1. dysprosia (Ia-3), Dy-site Ir, 8a site, CN = 6 (O), d_avg = 2.28 Å: hybrid DFT (HSE06) (remark: this charge state isn't settled) d$_{min}$(Ir–O), q = +3 1.94 Å, off-center distance of the Ir dopant, charge state +3 0.00 Å, d$_{min}$(Ir–O), q = +2 1.98 Å, off-center distance of the Ir dopant, charge state +2 0.00 Å, d$_{min}$(Ir–O), q = +1 2.03 Å, off-center distance of the Ir dopant, charge state +1 0.00 Å